DFT results

CaAuAs [P-6m2], +1.5% uniaxial strain along [1-100] / r2SCAN / mean transverse normal strain -0.505 %
trigonal B₆PAs₃Sb₂ [P3m1] / PBEsol / bulk modulus K 129 GPa